compound, space group, theory, mean atomic volume [A^3/atom]
(NH4)2(Br3)Br, "P-42m, #111", r²SCAN+rVV10, 15.2